At the HSE06 level, SnPtO4 (space group Cmmm) (+0.75% biaxial strain in the (100) plane) shows a theoretical smallest direct gap of 1.441 eV, an energy relative to the unstrained cell of 2.443 meV/atom and a mean in-plane stress, positive in tension of 4.495 GPa.
According to HSE06, cubic CdS (space group F-43m) has a theoretical smallest direct gap of 2.192 eV. As measured, CdS (F-43m) has a band gap of 2.4 eV (zincblende, 300 K, direct).